{"formula": "ZnO", "case": "tin atom occupying a zinc lattice site adjacent to the zinc vacancy, charge +2, spin 1, about Cs symmetry, nucleus: Zn with 4 O at 1.94 to 2.00 Å, 2.0 Å from the atom with the most spin, mean of 2 alike", "xc": "HSE", "remark": "the isotropic part lacks core polarization", "a_iso(⁶⁷Zn) [MHz]": -9.71, "Zn-67 anisotropic HFCC A_dip (A∥ = A_iso + 2A_dip) [MHz]": -0.92}